DFT-r2SCAN predicts that HfV2Ga4 (I4/mmm) has a mass per unit volume of 8.79 g/cm³ and a total DOS at the Fermi energy of 0.30 per eV per atom. r2SCAN+rVV10 gives BiAc4O4Br (Cmmm, orthorhombic) a mass per unit volume of 8.58 g/cm³, a ΔE vs. competing phases of -56 meV atom⁻¹ and a cohesive energy per atom of 6.25 eV per atom. DFT-r2SCAN predicts that Ni3Be4 (P42/mnm, tetragonal) has a mass per unit volume of 5.44 g/cm³, a ΔE vs. competing phases of 337 meV atom⁻¹, a cohesive energy per atom of 4.24 eV per atom and a total DOS at the Fermi energy of 0.37 per eV per atom. DFT-r2SCAN gives Ba3MnFe2O9 (P-3m1, trigonal) a mass per unit volume of 6.23 g/cm³, a ΔE vs. competing phases of 15 meV atom⁻¹, a cohesive energy per atom of 5.32 eV per atom and a total DOS at the Fermi energy of 0.15 per eV per atom. DFT-r2SCAN predicts that SrBe3O4 (P-62c, hexagonal) has a mass per unit volume of 3.65 g/cm³ and a cohesive energy per atom of 6.06 eV per atom. r2SCAN+rVV10 gives Ag2TeS3 (Cmc21, orthorhombic) a mass per unit volume of 5.24 g/cm³, a ΔE vs. competing phases of 11 meV atom⁻¹ and a cohesive energy per atom of 3.09 eV per atom. r2SCAN+rVV10 predicts that Tl2BaTe2 (R-3m, rhombohedral) has a mass per unit volume of 5.98 g/cm³ and a cohesive energy per atom of 3.35 eV per atom. DFT-PBE gives Pt2Al (Pnma, orthorhombic) a mass per unit volume of 15.46 g/cm³, a ΔE vs. competing phases of -10 meV atom⁻¹, a cohesive energy per atom of 5.69 eV per atom and a total DOS at the Fermi energy of 0.39 per eV per atom.